Calculated properties

[hybrid DFT (HSE06)] Mg4W3Mo2N10H2 in P6_3/mmc: computed lowest direct bandgap = 2.36 eV, computed band-gap energy (incl. SOC) = 1.09 eV
[DFT (r2SCAN)] AcIr2Si2 in P2_1/c: magnetic moment = 0.00 μ_B/atom
[PET-MAD, on structures that it relaxed and DFT didn't] FeB(001) surface in Pccn (remark: on (001), next to Fe): dissociation barrier of adsorbed H2 (MLIP, on MLIP-relaxed structures) = 0.35 eV, transition-state energy E_TS for dissociative adsorption of H2 (ML force field for both relaxation and energies) = -0.31 eV
[DFT (r2SCAN)] HfTiO4 in Pca21: shear modulus G = 75 GPa, E = 195 GPa
[DFT (r2SCAN)] Y2MgNSe2F in P-1: cell volume per atom = 18.9 Å³/atom
[DFT (r2SCAN)] A15 Zr3Sn: density ρ = 7.28 g/cm³, signed distance to the hull of all other phases (positive above) = 24 meV atom⁻¹, energy of cohesion = 5.48 eV/atom, electronic DOS g(E_F) = 1.00 per eV per atom
[hybrid DFT (HSE06)] LiCrSiO4 in Pnma: formation energy per atom = -2.58 eV/atom
[hybrid DFT (HSE06)] ZnAl3GeN5 in P2_1: computed lowest direct bandgap = 4.54 eV
[DFT (r2SCAN)] Na2Pd6SiH in Fm-3m: cell volume per atom = 15.4 Å³/atom
[derived from HSE06, and from the study of doping limits (r2SCAN, against HSE06's band edges)] MgAl4SiAs6 in I-42d: energy difference between the n-type and p-type doping limits = 0.42 eV
[DFT (r2SCAN)] Zr3Sn2C2 in R-3m: shear modulus G = 83.8 GPa, E = 208 GPa
[r2SCAN+rVV10] HgBe4S5(210) surface in I-4: VBM depth below vacuum = 6.60 eV
[r2SCAN+rVV10] K4MgTe3 in P2_1: magnetic moment = 0.00 μ_B/atom
[r2SCAN, against HSE06's band edges] MgIn2S4 in I-42m, zinc at the indium position: acceptor ionisation energy (E_A − E_V) = 1.04 eV, deepest defect level measured from the nearest band edge = 1.04 eV, peak position of the acceptor luminescence band = 0.98 eV, classical barrier for nonradiative carrier capture = 0.32 eV
[DFT (r2SCAN)] Li2Sr3CaY2Mg10N12 in C2/m: computed energy band gap = 2.49 eV
[r2SCAN+rVV10] Y2Se3 in P-3m1: computed lowest direct bandgap = 2.70 eV
[hybrid DFT (HSE06)] TlGaSiSe4 in I222: computed energy band gap = 2.89 eV
[hybrid DFT (HSE06)] YHf3N5 in Cmcm: formation energy per atom = -1.81 eV/atom
[DFT (r2SCAN)] GaRe3N6 in P6322: cell volume per atom = 10.8 Å³/atom
[DFT (r2SCAN)] MnCo5Pt4 in C2: bulk elastic modulus = 210 GPa
[DFT (r2SCAN)] TiBBi in Cmcm: formation energy per atom = -0.51 eV/atom
[the study of adsorption in BEEF-vdW (on RPBE's structures)] Ir5Al8(111) surface in Pm-3m, slab: large: BEEF-vdW error estimate for E_ads(F) = 0.23 eV
[DFT (r2SCAN)] CsPd2As2(001) surface in C2/m: work function = 0.75 eV
[DFT (r2SCAN)] Th3Bi in P4/nmm: magnetic moment = 0.00 μ_B/atom